First-principles data

Calculations on PbCdI2Br2 [C2/m] with r²SCAN+SOC yield a valence-band spin-splitting energy of 0.00 meV, a k-linear spin-splitting coefficient of the valence band of 0.00 eV Å, an energy separation of the spin-split conduction bands of 0.00 meV and a conduction-band spin-splitting coefficient α of 0.00 eV Å.
With r²SCAN+SOC, we obtain for Cs2PdCl2F4 [I4/mmm] a valence-band spin-splitting energy of 0.00 meV, a k-linear spin-splitting coefficient of the valence band of 0.00 eV Å, an energy separation of the spin-split conduction bands of 0.00 meV and a conduction-band spin-splitting coefficient α of 0.00 eV Å.
With r²SCAN+SOC, we obtain for (HBr)2(Se2Br2) [P1] a valence-band spin-splitting energy of 75 meV and an energy separation of the spin-split conduction bands of 63 meV.
Calculations on K5U2O4F9 [C2/c] with r²SCAN+SOC yield a valence-band spin-splitting energy of 0.00 meV, a k-linear spin-splitting coefficient of the valence band of 0.00 eV Å, an energy separation of the spin-split conduction bands of 0.00 meV and a conduction-band spin-splitting coefficient α of 0.00 eV Å.
With r²SCAN+SOC, we obtain for C17H19IrOS [P-1] a valence-band spin-splitting energy of 0.00 meV, a k-linear spin-splitting coefficient of the valence band of 0.00 eV Å, an energy separation of the spin-split conduction bands of 0.00 meV and a conduction-band spin-splitting coefficient α of 0.00 eV Å.
Calculations on the lead zinc chloride PbZnCl4 [I41/amd] with r²SCAN+SOC yield a valence-band spin-splitting energy of 0.00 meV, a k-linear spin-splitting coefficient of the valence band of 0.00 eV Å, an energy separation of the spin-split conduction bands of 0.00 meV and a conduction-band spin-splitting coefficient α of 0.00 eV Å.
With r²SCAN+SOC, we obtain for Ag2BAsS4 [Pmn21] a valence-band spin-splitting energy of 6 meV and an energy separation of the spin-split conduction bands of 5 meV.
Calculations on KSb3O4Br2 [Amm2] with r²SCAN+SOC yield a valence-band spin-splitting energy of 15 meV, an energy separation of the spin-split conduction bands of 44 meV and a conduction-band spin-splitting coefficient α of 0.61 eV Å.